[B3LYP-D4/C-PCM] hydrolysis of the Hf–O bond in the HfO2 cluster model Hf(OH)3-OHf(OH)3 by H2O in aqueous solution, 6 extra explicit H2O, pure water, hydrolysis reaction (remark: this method missed its lab check; the metal has fewer neighbors than in many solids, so may react far more easily than its film; the metal may hold too few waters; ωB97M-V's barriers on metals are below measured ones; forms with a further bridge, which can be much lower, were left out): Gibbs energy rise at 25 °C (between the two points that set ωB97M-V's barrier) = 55.6 kJ/mol